DFT results

adsorbed SiF₂ on Ni/Si-terminated NiSi(111) | optB88-vdW//rev-vdW-DF2 (remark: the same calculation in rev-vdW-DF2 missed its lab check; some starts fell apart, so it may be short-lived) | adsorption energy (negative if bound) -2.08 eV | formation energy (against HF(g), SiH4(g) and H2(g)) -3.27 eV
InEt3 adsorbed on bare amorphous InGaZnO4, coverage 0.86 per nm², intact | ωB97M-V//r²SCAN+rVV10 (remark: not checked against measurements; one small patch, and a learned potential made the glass; at best metastable, as a reacted form is lower in r2SCAN+rVV10) | adsorption energy (negative if bound) -2.02 eV
dicobalt hexacarbonyl tert-butylacetylene adsorbed on bare bixbyite Y2O3(111), molecular adsorption, coverage 0.52 nm⁻² | r²SCAN+rVV10 (remark: not checked against measurements) | adsorption energy (negative if bound) -2.91 eV
SiMe3Cl adsorbed on bare Ge(100), with buckled dimers (p(2×2)), molecular adsorption, coverage 0.78 nm⁻² | ωB97M-V//r²SCAN+rVV10 (remark: the same calculation in r2SCAN+rVV10 missed its lab check) | adsorption energy (negative if bound) -0.74 eV